Computed values

gas-phase ligand exchange between Ti(CH3)Cl3 and AlI3 to form TiCl3I and Al(CH3)I2 by ωB97X-D3(BJ) -> interatomic distance R(Ti-I) of the newly created bond in the first product 2.50 Å, Ti–I Mayer bond order in the first product (new bond) 1.30, Hirshfeld partial charge on the Ti atom of the first product 0.36 e, newly formed Al–C bond distance in product 2 1.93 Å, Al–C Mayer bond order in the second product (new bond) 1.14, net charge on Al in the second product from Hirshfeld population analysis 0.44 e